Calculated properties

LDA gives a neutral missing P atom (site 2 of 2) in zirconium monophosphide in R3m (supercell size: 28 atoms, chemical potential limit: P-rich) (remark: doubtful: it includes the strain energy of another functional's geometry) a formation energy of 4.28 eV.
HSE06 gives a neutral Hg self-interstitial in Cd5 Hg3 S4 Se4 in R3m (48-site supercell, all Δμ = 0 relative to the elemental phases) (remark: doubtful: it includes the strain energy of another functional's geometry) a formation energy of 2.20 eV.
HSE06 gives a neutral missing Sr atom (next to 6 Cu, 1 Ga and 6 Sr) in Cu3 Ga1 Sr4 in Pmm2 (32-site supercell, all Δμ = 0 relative to the elemental phases) (remark: doubtful: it includes the strain energy of another functional's geometry) a formation energy of 1.45 eV.
r2SCAN predicts that a neutral missing S atom (site 1 of 3) in a sheet of ordered HfS1.5Te0.5 (36-site supercell, all Δμ = 0 relative to the elemental phases) has a formation energy of 4.17 eV.
PET-OMAD-S (machine-learned potential) gives a neutral Au self-interstitial in Ag12 Au1 In2 Sn1 in P4mm (32-site supercell, all Δμ = 0 relative to the elemental phases) a formation energy of 2.70 eV.
r²SCAN+SOC predicts that a neutral Tl-on-Pd antisite in TlPdF3 in Pm-3m (40-atom cell, from the pure elements) has a formation energy of -1.18 eV.
PET-OMat-S (machine-learned potential) predicts that a neutral missing Mg atom in MgCu4Sn-type MgYNi4 (24-site supercell, all Δμ = 0 relative to the elemental phases) has a formation energy of 1.49 eV.
HSE06 predicts that a neutral missing Ca atom in Ca1 La3 Se4 in Pm-3m (32-site supercell, all Δμ = 0 relative to the elemental phases) (remark: doubtful: it includes the strain energy of another functional's geometry) has a formation energy of 1.09 eV.
LDA gives a neutral Sc-on-Ga antisite defect (next to 5 Ga, 5 Ni and 2 Sc) in Ga7 Ni5 Sc1 in C2 (26-site supercell, all Δμ = 0 relative to the elemental phases) (remark: doubtful: it includes the strain energy of another functional's geometry) a formation energy of -0.17 eV.
LDA predicts that a neutral missing Ir atom in Ca1 Ir1 Sr2 in Pnma (32-site supercell, all Δμ = 0 relative to the elemental phases) (remark: doubtful: it includes the strain energy of another functional's geometry) has a formation energy of 0.76 eV.
r2SCAN gives a neutral Co vacancy (site 3 of 4) in CoFe in P4mm (32-atom cell, Co-rich) a formation energy of 2.13 eV.
r²SCAN+SOC gives a neutral missing C atom (site 4 of 6) in Al4 C6 Hf1 Zr2 in R3m (52-site supercell, all Δμ = 0 relative to the elemental phases) (remark: doubtful: it includes the strain energy of another functional's geometry) a formation energy of 2.00 eV.
LDA predicts that a neutral Na vacancy in Na2IrF6 in P-31m (27-atom cell, from the pure elements) (remark: doubtful: it includes the strain energy of another functional's geometry) has a formation energy of 3.84 eV.
r2SCAN gives a neutral Nb-on-Hf antisite (site 3 of 3) in Hf3Nb3TiC7 in Cm (42-atom cell, from the pure elements) a formation energy of 0.86 eV.
PET-OMat-S (machine-learned potential) predicts that a neutral Mg-on-Zn antisite defect (site 5 of 5) in Mg1 S2 Se4 Zn5 in Cm (24-site supercell, all Δμ = 0 relative to the elemental phases) has a formation energy of -1.00 eV.
PET-OMat-S (machine-learned potential) predicts that a neutral missing Zn atom (site 2 of 2) in Hg1 Mg3 Te6 Zn2 in P3m1 (36-site supercell, all Δμ = 0 relative to the elemental phases) has a formation energy of 2.34 eV.
PBEsol gives a neutral missing Au atom in Au1 Si1 Sr1 in P63/mmc (24-site supercell, all Δμ = 0 relative to the elemental phases) a formation energy of 2.33 eV.
PBEsol gives a neutral missing Bi atom in bismuth phosphide in P2/m (supercell size: 32 atoms, chemical potential limit: Bi-rich) a formation energy of 1.40 eV.
HSE06 gives a neutral missing Zn atom in Ni5 Sc4 Zn1 in P4/mmm (40-site supercell, all Δμ = 0 relative to the elemental phases) (remark: doubtful: it includes the strain energy of another functional's geometry) a formation energy of 1.83 eV.
MACE-MPA-0 (machine-learned potential) gives a neutral Sb vacancy in VFeSb in P63/mmc (36-atom cell, from the pure elements) a formation energy of -1.55 eV.
PBEsol predicts that a neutral missing Rh atom (next to 12 Rh) in Ga1 Rh7 in Fm-3m (supercell size: 32 atoms, chemical potential limit: Ga-rich) has a formation energy of 2.23 eV.
HSE06 predicts that a neutral Mg vacancy (next to 3 Ga, 1 Mg and 12 Zn) in Mg3Zn8Ga in Cm (36-atom cell, from the pure elements) (remark: doubtful: it includes the strain energy of another functional's geometry) has a formation energy of 0.86 eV.
PBEsol predicts that a neutral Ga vacancy in InGaAl2P4 in R3m (32-atom cell, from the pure elements) has a formation energy of 4.23 eV.
PET-OMat-S (machine-learned potential) gives a neutral P-on-In antisite defect in Ga2 In1 P2 Sb1 in Cm (36-site supercell, all Δμ = 0 relative to the elemental phases) a formation energy of 2.04 eV.